When Y₃O in P6₃22 (lattice parameters set to Sc₃O values) is calculated with r²SCAN, the calculated band gap is 0.0 eV.
When Sn5SiAs6 in Cm is calculated with HSE06+D3(BJ), the calculated smallest direct gap is 0.720 eV and the hole mass (harmonic mean over directions) is 0.348 m_e.
When YMgSiGe₂ in P3m1 is calculated with MACE-MPA-0 (machine-learned potential), the shear modulus (Hill average) is 11.93 GPa, the Young's modulus (Hill average) is 33.25 GPa, the elastic constant C11 is 75.02 GPa, the elastic constant C12 is 47.36 GPa, the elastic constant C13 is 45.37 GPa and the elastic constant C33 is 53.89 GPa.
When WVGe₄ in C2/m is calculated with r2SCAN+SOC, the density of states within about 0.4 eV of the Fermi level is 0.342 states/eV per atom.